1. InAl2N3 (indium aluminum nitride) [P3m1]: hybrid DFT (HSE06) calculated smallest direct gap 2.334 eV
2. AlB2N3 [I-4m2], -0.8% biaxial strain in the (001) plane: revPBE CBM effective mass 0.44 m_0